DFT results

Q: What does r²SCAN give for MgCdZnAs2 (P21/m)?
A: The total magnetic moment per atom is 0.0 Bohr magnetons per atom.

Q: What does r2SCAN+rVV10 give for a (102)-oriented BeGa2Se4 surface (I-4)?
A: The surface energy per unit area is 0.7 J m⁻².